Simulation summary

Within r2SCAN+rVV10//rev-vdW-DF2, the reaction RhF* + H* → Rh* + HF* on Rh(111) (remark: this method puts whole depositions too far uphill; the slab's lower magnetic state isn't used) is found to have a Δ_rE for separately adsorbed species of 0.99 eV.

an additional magnesium atom in the amorphous InGaZnO₄ matrix (q = +2, ensemble mean over amorphous models, lowest-energy site in each) was studied in DFT-r2SCAN (remark: a learned potential made the glass), where its electrons lost by Mg according to Bader charge analysis equals 1.75 e and its net spin moment equals 0 μB.

Within DLPNO-CCSD(T)/CBS//B3LYP-D4 plus ωB97M-V/SMD solvation, Si-O scission by HO₂⁻(aq) (no O-O scission in the anion, SiO₂ modeled as the cluster SiF₃-OSiH₃) (with 3 extra explicit water molecules and 1 M etchant, via an associative route) (remark: this method missed its lab check; the change with temperature is unreliable) is found to have a log10 of the reaction rate per bond in 1/s from the Eyring equation at 80 °C with 1 M etchant of 1.5.

Within RPBE//rev-vdW-DF2, the reaction SiI3OCH3* → CH3O* + SiI3* on Si-terminated TaSi2(10-12) (remark: the path may rise further; only an estimate, as no saddle converged; further bonds break past the saddle; the reactant is unbound in this method, so this means little) is found to have an activation energy (E_a) relative to the adsorbed reactant state of 0.53 eV.